Computed values

Q: What does HSE give for LaI2 in I4/mmm (r2SCAN structure) (remark: without dispersion, so weakly bound layers or chains may lie too far apart)?
A: The G/A (ballistic) across (001) is 0.0295 ×10¹⁵ S/m², the G/A (ballistic) across (100) is 0.211 ×10¹⁵ S/m², the G/A (ballistic) across (110) is 0.239 ×10¹⁵ S/m², the G/A (ballistic) across (101) is 0.204 ×10¹⁵ S/m² and the G/A (ballistic) across (111) is 0.235 ×10¹⁵ S/m².

Task: estimate the PBEsol on r²SCAN geometries result for an extra Ba atom in amorphous Al2O3 (Fermi level at mid-gap) (remark: not checked against measurements; a learned potential made the glass).
Answer: lowest-energy charge state 2 e

Q: What does r²SCAN give for an O atom (bonded to 1 In, 1 Ga and 1 Zn; 3.62 Å from the defect) at an O vacancy holding one H (charge +1; as H on metal; the missing O was bonded to 1 Ga and 2 Zn; nearest metals Ga at 1.8 Å, Zn at 1.9 Å, Zn at 2.3 Å, Zn at 2.6 Å and Ga at 3.3 Å) in amorphous InGaZnO_x (In/Ga/Zn molar ratio 1/3/6) (remark: not checked against measurements; a learned potential made the glass; without the cell's charged background, about 0.2 eV higher per unit of positive charge; with the core hole its sign may differ)?
A: The initial-state O 1s core-level binding energy shift relative to the O average in the defect-free film is -0.30 eV and the O 1s binding energy shift in the initial-state approximation, relative to the same atom without the defect is 0.13 eV.

Q: What does ωB97M-V//ωB97X-D3(BJ) give for WO₂Cl₂⁺ → WO₂Cl⁺ + Cl (gas phase) (remark: not checked against measurements)?
A: The 0 K dissociation energy is 2.65 eV.

Q: What does LAK on r²SCAN geometries give for an O atom (bonded to 3 In and 1 Zn; 3.26 Å from the defect) at interstitial H (charge +1; as a hydroxyl; nearest metals In at 2.3 Å, Zn at 2.4 Å, Zn at 2.4 Å, Ga at 2.7 Å and In at 2.8 Å) in InGaZnO₄ quenched into the amorphous state at 3 K ps⁻¹ (remark: such values missed their lab check; a learned potential made the glass; includes a lasting rearrangement of the glass; the sign means little, as η is near 1)?
A: The C_Q(¹⁷O) is 1.33 MHz.

Task: estimate the LDA on r²SCAN+rVV10 geometries result for a free-standing (010) slab of polar orthorhombic (Pca21) Hf₀.₅Zr₀.₅O₂ with 4 cation layers (polarization along c, alternating Hf and Zr planes, 2 O per 27 Å² cell on each surface replaced by 2 F each) (remark: not checked against measurements).
Answer: energy of the parent bulk crystal relative to the bulk monoclinic (P21/c) phase 43.3 meV per cation

Q: What does PBE0-D3(BJ)/SMD//B3LYP-D4 give for Si–Si oxidation by HO₂⁻(aq) in silicon modeled as the Si(OH)₃-SiH₂OH cluster (reactants plus 3 explicit H2O, etchant conc. 1 M, multistep oxidative route) (remark: this method missed its lab check; no saddle was found, so a constrained structure stands in for it)?
A: The ΔG‡(TS1) vs. separated reactants (Si–O formation, 25 °C) is 7.3 kJ/mol.

Task: estimate the ωB97X-D3(BJ) result for the gas-phase protolysis Ni(CH2CHCH2)Cp + HCl → NiCpCl + CH3CHCH2.
Answer: Δ‡S at 298 K and 1 bar (singlet PES, referenced to separated reactants) -139.8 J/(mol K) and ΔE_ZPE (singlet TS minus separated reactants) 2.9 kJ/mol